DFT results

Sc5HfIn6 [Immm]
functional: r2SCAN
V/N: 22.1 A^3/atom